Simulation summary

| crystal | symmetry | system | theory | result |
|---|---|---|---|---|
| MgMnGe | P4/nmm | (100) surface, 9.6 Å film | r2SCAN+rVV10 | electronic density of states near the Fermi level (within about 0.2 eV) 0.489 states/eV per atom; near-E_F spin polarization -22.59 %; max. atomic spin moment m_s 3.356 μB |
| tetragonal Li2RaGeSe4 | I-42m, No. 121 | (1 0 0) surface, slab thickness = 10.5 Å | PBEsol | calculated minimum vertical band gap 1.653 eV |
| CsCO3 | R-3c | (11-20) surface, 11.9 Å film | r2SCAN | mean NN distance 1.620 Å; height difference between the highest and lowest nuclei in the film 10.56 Å; closest atom–atom distance 1.259 Å |
| monoclinic ZrTiVSe6 | Cm, No. 8 | - | rVV10 | enthalpy of formation -1.0 eV atom⁻¹ |
| Be2HgZnSe4 | Cm | (010) surface, 5.8 Å film | PBEsol+D3(BJ) | electron affinity χ 4.0 eV |
| monoclinic MgSnFeF6 | C2, No. 5 | - | HSE06 | enthalpy of formation -2.8 eV atom⁻¹ |
| tetragonal FeRh3Al2 | P4/mmm, No. 123 | (1 0 1) surface, slab thickness = 11.2 Å | r2SCAN | calculated band gap E_g 0.0 eV |
| rhombohedral CdZn3Se2Te2 | R3m, No. 160 | (11-20) surface, slab thickness = 4.2 Å | r2SCAN | electron affinity χ 3.2 eV |